Simulation summary

With r2SCAN, we obtain for Zr3Ru3Ge2Si (space group P-62m) a real dielectric function ε1(633 nm) of 13 and an imaginary permittivity ε″ at 633 nm of 26.
Calculations on tetragonal La2PdAu3Ge4 (space group P-4m2, no. 115) with r2SCAN yield a real dielectric function ε1(633 nm) of -0.03 and an imaginary permittivity ε″ at 633 nm of 19.
Calculations on monoclinic Sr3CuAu (space group C2/m, no. 12) with r2SCAN yield a real dielectric function ε1(633 nm) of -8.2 and an imaginary permittivity ε″ at 633 nm of 8.0.
With r2SCAN, we obtain for YScAgAu (space group F-43m) a real dielectric function ε1(633 nm) of -5.0 and an imaginary permittivity ε″ at 633 nm of 7.1.
Calculations on monoclinic Y2Ta3Si4 (space group P21/c, no. 14) with r2SCAN yield a real dielectric function ε1(633 nm) of 4.6 and an imaginary permittivity ε″ at 633 nm of 19.
With r²SCAN+rVV10, we obtain for monoclinic Au5Sn2Sb2 (space group C2/m, no. 12) a real dielectric function ε1(633 nm) of -7.9 and an imaginary permittivity ε″ at 633 nm of 26.
Calculations on monoclinic Ni4GeB (space group C2/c, no. 15) with r2SCAN yield a real dielectric function ε1(633 nm) of -7.2 and an imaginary permittivity ε″ at 633 nm of 17.
Calculations on rhombohedral MgAl3Ge3 (space group R-3, no. 148) with r2SCAN yield a real dielectric function ε1(633 nm) of 14 and an imaginary permittivity ε″ at 633 nm of 6.6.
With r2SCAN, we obtain for tetragonal LaRuAsF (space group P4/nmm, no. 129) a real dielectric function ε1(633 nm) of 11 and an imaginary permittivity ε″ at 633 nm of 18.
With r2SCAN, we obtain for orthorhombic Y3Rh4Sn4 (space group Immm, no. 71) a real dielectric function ε1(633 nm) of -1.3 and an imaginary permittivity ε″ at 633 nm of 14.
With r2SCAN, we obtain for tetragonal Mg4Au5In (space group P4/mmm, no. 123) a real dielectric function ε1(633 nm) of -30 and an imaginary permittivity ε″ at 633 nm of 15.
With r2SCAN, we obtain for monoclinic Ba2Ag2In (space group C2/m, no. 12) a real dielectric function ε1(633 nm) of -4.5 and an imaginary permittivity ε″ at 633 nm of 14.